Computed values

We ran DFT-r2SCAN on the N2 interstitial in melt-quenched amorphous InGaZnO4 (quench rate: 270 K/ps) (charge 0, as an N2 molecule, with N bonded to Zn at 2.41 Å, and N bonded to no metal) (remark: a learned potential made the glass) and found that its N-N bond length is 1.095 Å, its highest harmonic wavenumber of the defect's atoms, with the host held is 2375 cm-1 and its mean Bader charge of that N is -0.04 e.

We ran rev-vdW-DF2//r2SCAN+rVV10 on the reaction Ru(EtCp)(NC4H4) → Ru(EtCp)* + NC4H4* (Ru(EtCp)(NC4H4) = (ethylcyclopentadienyl)(pyrrolyl)ruthenium) at a full inhibitor layer of bis(dimethylamino)dimethylsilane (bound by SiMe2(NMe2)2 → SiC6H17N2* + ½ H2; 1.9 per nm²), less one molecule per cell, on bare Ru(0001) slab (simulation cell cross-section 1.57 nm²) (remark: not checked against measurements) and found that its reaction energy (from the separated reactants to the adsorbed products) is -2.24 eV.